Calculated properties

At the r²SCAN level, RhPt3Zn4 in P4/mmm shows an interband part of Im ε(ω) at a photon energy of 3 eV of 12 and an interband part of Im ε(ω) at a photon energy of 5 eV of 5.5. At the r²SCAN level, Co₂ZnGa in I4/mmm shows an interband part of Im ε(ω) at a photon energy of 3 eV of 11 and an interband part of Im ε(ω) at a photon energy of 5 eV of 13. According to r2SCAN+U+rVV10, MnI₂F₂ in Cmmm has a shortest Mn–F bond length of 1.77 Å and a shortest Mn–I bond length of 2.91 Å. According to r²SCAN, SrMg(SO₄)₂ in R3̄ has a computed min. direct gap of 7.11 eV. According to r²SCAN, CsZn₂(BO₃)Cl₂ in R32 has a C11 of 90.3 GPa, a C12 of 38.2 GPa, a C13 of 22.6 GPa, a C33 of 32.8 GPa, a C44 of 7.0 GPa and a C14 of 4.2 GPa. At the r²SCAN level, FeNi2RhN in P4/mmm shows a volume-normalized absorption cross section of a small nanosphere in water (400–700 nm) of 16 μm²/μm³ and a volume-normalized absorption cross section of a small nanosphere in water (700–1350 nm) of 5.7 μm²/μm³. According to r²SCAN, BaRhIrCu in R3m has a heat of formation of -0.17 eV per atom. According to r²SCAN, Hf3Ti4Sn2 in C2/m has a density of states at the Fermi level with spin-orbit coupling of 0.60 per eV per atom. According to HSE, CsTlFe2I8 in P-3 has a computed bandgap of 1.96 eV. According to r²SCAN, SrCu₉Al₄ in I4/mcm has a first-neighbor distance r(Cu–Cu) of 2.48 Å, a shortest Cu–Al bond length of 2.50 Å and a shortest Sr–Al bond length of 3.41 Å. According to r²SCAN, ScZn₂Al in P4/mmm has a number of electrons in occupied 3d states per Sc atom of 2.3, a DOS-weighted average of E − E_F over occupied Sc 3d states of -1.52 eV, a number of electrons in occupied 3d states per Zn atom of 9.9, a DOS-weighted average of E − E_F over occupied Zn 3d states of -7.23 eV, a number of electrons in occupied 3p states per Al atom of 2.9 and a DOS-weighted average of E − E_F over occupied Al 3p states of -2.84 eV. At the r²SCAN level, Cs2AuIF8 in Immm shows a m_e* (DOS) of 35 m0, an effective density of states at the conduction band edge at room temperature of 5.3e+21 per cm³, an energy offset of the second conduction band from the first of 1.86 eV, an effective hole mass of 12 m0, a hole density-of-states effective mass of 12 m0 and an effective valence band density of states (300 K) of 9.9e+20 per cm³. At the r²SCAN level, Nb₂RuPd in P4/mmm shows a Ru NQCC (absolute value) of 85.0 MHz, a max. NQR freq. (Ru) of 25.5 MHz, a principal component of the electric field gradient at the palladium site of 0.59 ×10²¹ V/m², a quadrupole asymmetry parameter for palladium of 0.00, a Pd NQCC (absolute value) of 9.47 MHz and a max. NQR freq. (Pd) of 2.84 MHz. At the r²SCAN level, BaCa₂Zn in P4/mmm shows a total magnetic moment per atom of 0.00 μ_B/atom. According to r²SCAN, MgTiPt₁₄ in P4/mmm has a mean imaginary part of the interband dielectric function from 800 to 2500 nm of 67. According to r²SCAN, Rb₄Zn₂SnGe in Amm2 has a m_h* along b of 1.0 m0, an effective hole mass parallel to a of 1.1 m0 and an effective hole mass along the crystallographic c axis of 3.4 m0.